Simulation summary

## P-3m1 Nd2O3(01-11) on top of Pbam Ca2SnO4(010), coincidence cell 2
r²SCAN+rVV10 results
work of separation: 1.73 J/m²
shortest distance across: 2.03 Å
interface dipole: -1.22 eV